DFT results

Ta4NbGe3 [I4/mcm]
functional: r²SCAN
nearest-neighbour spacing d(Ge–Ge): 2.57 angstrom
nearest-neighbour spacing d(Nb–Nb): 2.57 angstrom
first-neighbor distance r(Ta–Ge): 2.68 angstrom

Na2SeS [P-6m2]
functional: r²SCAN
nearest-neighbour spacing d(S–S): 2.16 angstrom
nearest-neighbour spacing d(Se–Se): 2.44 angstrom
first-neighbor distance r(Na–S): 2.85 angstrom
first-neighbor distance r(Na–Se): 2.90 angstrom

K2PmSmSe4 [P2/m]
functional: r²SCAN+rVV10
first-neighbor distance r(Sm–Se): 2.93 angstrom
first-neighbor distance r(Pm–Se): 2.95 angstrom
first-neighbor distance r(K–Se): 3.28 angstrom

Ni3GeAs [Pmmn]
functional: r²SCAN
first-neighbor distance r(Ni–As): 2.30 angstrom
first-neighbor distance r(Ni–Ge): 2.31 angstrom